{"formula": "SrMnC", "sg": "P4/nmm", "xc": "r²SCAN+rVV10", "energy width ΔE of the hyperbolic window [eV]": 0.00, "mean imaginary part of the interband dielectric function from 800 to 2500 nm": 23}
{"formula": "SrCaZn10", "sg": "Pmmm", "xc": "r2SCAN meta-GGA", "energy width ΔE of the hyperbolic window [eV]": 0.00, "mean imaginary part of the interband dielectric function from 800 to 2500 nm": 27}